Computed values

cubic Cs₂AgBiCl₆, -0.75% equibiaxial strain in (001) by r2SCAN meta-GGA → average electron effective mass 0.38 m₀
SrSnO₃ in #74, +2% equibiaxial strain in (100) by DFT (PBEsol) → average electron effective mass 0.34 m₀
Cd₂Mg₄S₃Se₃ in #156 by HSE06 hybrid DFT → average electron effective mass 0.21 m₀
beta-Ge₃N₄ in #176, +1.2% [11̄00]/[112̄0] shear strain by PBEsol+D3(BJ) → average electron effective mass 0.27 m₀
Li₂BeSnSe₄ in #82, external pressure of 1.5 GPa by GLLB-SC (remark: doubtful) → average electron effective mass 0.73 m₀
chlorothiazide form I (C₇H₆ClN₃O₄S₂), +1% equibiaxial strain in (001) by rVV10 (remark: doubtful: the cell isn't fully relaxed) → average electron effective mass 4.36 m₀
CrGe2 in P6222 by AM05 (remark: doubtful: the gap is so narrow that the bands may be inverted) → average electron effective mass 3.11 m₀
CsAlAsH in #156 by r2SCAN meta-GGA (remark: doubtful) → average electron effective mass 0.22 m₀
Y₆WS₁₂ in #148, -2.4% equibiaxial strain in (0001) by HSE06 hybrid DFT → average electron effective mass 0.72 m₀
GdAsO4 in I41/a, on the lattice of GdTaO4 by HSE12 → average electron effective mass 0.42 m₀
C₄H₅N₃O₂ in #1, external pressure of 4 GPa by EV93 (remark: doubtful) → average electron effective mass 2.77 m₀
CdZrSi₂O₇ in #5, -4.5% axial strain along [100] at fixed cross-section by DFT-LDA → average electron effective mass 0.57 m₀
AgBC4N4 in P-43m, +0.8% uniaxial strain along [001] by DFT (PBEsol) → average electron effective mass 2.78 m₀
Sb₂SSe₂ in #160 by r2SCAN-L → average electron effective mass 0.22 m₀
C₈H₁₈N₂Te₄ in #12, external pressure of 0.5 GPa by DFT-LDA → average electron effective mass 1.43 m₀
Cs₃Tl₂GaO₆ in #12, +0.75% equibiaxial strain in (010) by DFT (PBEsol) → average electron effective mass 0.28 m₀
Rb₃NbO₄ in #121, +1.5% equibiaxial strain in (100) by SCAN → average electron effective mass 0.59 m₀
RbAg₂AuS₂ in #12, C2/m ordering, 33% unlike pairs by DFT (PBEsol) → average electron effective mass 0.38 m₀
SrTiN₂O₈ in #15 by DFT (PBEsol) (remark: doubtful) → average electron effective mass 3.12 m₀
InSnPS₆ in #146 by r2SCAN meta-GGA → average electron effective mass 0.20 m₀
CaC₂ in #2 by optB88-vdW → average electron effective mass 0.44 m₀
CsNa₂P in #166 by rMGGAC → average electron effective mass 0.25 m₀
C6H8N2O2 in P21/c by r2SCAN+D3(BJ) → average electron effective mass 2.61 m₀
LiGaSnSe₄ in #39 by r2SCAN meta-GGA → average electron effective mass 0.23 m₀